* iron (Fe) (Fm-3m), (001)-oriented surface, 13.6 Å slab: PBEsol (remark: doubtful) WF 5.05 eV; vs lab value: Fe (bcc, Im-3m): work function = 4.68 eV (single crystal, (001) face)
* TaNbCN (P3m1), (11-20)-oriented surface, 4.5 Å slab: PBEsol WF 4.09 eV
* fluorite-type AuIn2, (110)-oriented surface, 11.6 Å slab: PBEsol WF 4.36 eV
* TaN (P-62m), (10-10) surface, 16.5 Å film: RPBE WF 4.26 eV; vs lab value: TaN (phase not stated): work function = 4.3 eV (film, approximate, gate metal)
* cubic zirconium nitride, (110)-oriented surface, 9.6 Å slab: PBEsol WF 2.77 eV; vs lab value: ZrN (Fm-3m): work function = 3.9 eV
* Ta2VW3 (Cmmm), (010)-oriented surface, 6.8 Å slab: PBE WF 4.97 eV
* CoPtGeSi (P21), (100)-oriented surface, 8.9 Å slab: PBE WF 4.48 eV
* VO2(B) (C2/m), (100) surface, 11.5 Å film: PBEsol WF 4.60 eV; vs lab value: VO2 (P21/c): work function = 4.81 eV
* Zr2TaC3 (P-3m1), (10-10)-oriented surface, 8.4 Å slab: r2SCAN WF 3.58 eV
* Co3Al8 (C2/m), (100) surface, 4.0 Å film: r2SCAN WF 4.32 eV
* L12 AlFe3 (Pm-3m), (111)-oriented surface, 4.2 Å slab: LDA WF 4.87 eV
* RuNiAl2 (P4/mmm), (110) surface, 10.5 Å film: PBE WF 4.78 eV
* MnP-type palladium monosilicide (Pnma), (100)-oriented surface, 8.3 Å slab: PBEsol WF 4.94 eV
* Ta2NbP3 (Amm2), (010)-oriented surface, 6.6 Å slab: r2SCAN (remark: doubtful: the cells may differ in a second way, such as a distortion that only some of them made, so their differences needn't come from the stated change) WF 4.33 eV
* MnCo2Si, (110) thin film, thickness ≈ 8 Å, Fe substituted for the outermost Co: PBEsol WF 4.83 eV
* FeTeSe (Pmn21), (100)-oriented surface, 5.6 Å slab: PBE (remark: doubtful) WF 4.70 eV
* PtPdGe2 (Pmn21), (010) surface, 11.4 Å film: PW91 WF 4.65 eV
* ordered PtS0.5Se1.5 (P2/m), atomically thin sheet, 2-layer slab: r²SCAN+rVV10 WF 4.78 eV
* TiVS2 (Pmc21), (010)-oriented surface, 11.6 Å slab: PBEsol WF 2.99 eV
* Mg5In (P-62m), (10-10) surface, 9.6 Å film: PBEsol WF 3.55 eV
* TaMo (Cmmm), (010) surface, 11.6 Å film: PBEsol WF 4.74 eV
* SrAuSi3 (I4mm), (100)-oriented surface, 4.4 Å slab: PBEsol WF 4.15 eV
* PdNiGaAs (Pmn21), (100)-oriented surface, 3.5 Å slab: r²SCAN+rVV10 WF 4.60 eV
* TiVC2 (P4/mmm), (110)-oriented surface, 12.6 Å slab: PBE WF 4.07 eV
* RuCoSi2Sb2 (R3m), (11-20)-oriented surface, 8.3 Å slab: PBEsol WF 4.60 eV
* ZnGaAl (R-3m), (0001)-oriented surface, 13.8 Å slab: PBEsol WF 4.31 eV
* face-centered cubic cadmium, (111)-oriented surface, 22.7 Å slab: PW91 WF 3.98 eV; vs lab value: Cd (P63/mmc): work function = 4.04 eV (approximate, photoelectric threshold)
* CrB-type strontium monosilicide (Cmcm), (001)-oriented surface, 6.1 Å slab: PBEsol WF 3.05 eV
* RuCuAl4 (I422), (100)-oriented surface, 9.0 Å slab: LDA WF 4.28 eV
* hcp Ru (P63/mmc), (0001) surface, 12.9 Å film: RPBE WF 4.81 eV; vs lab value: work function = 5.52 eV (single crystal, (0001) face, photoemission)
* MoNiSi (F-43m), (110)-oriented surface, 5.9 Å slab: PBE WF 4.73 eV
* WAl2 (Cmmm), (100)-oriented surface, 5.5 Å slab: optB88-vdW WF 4.30 eV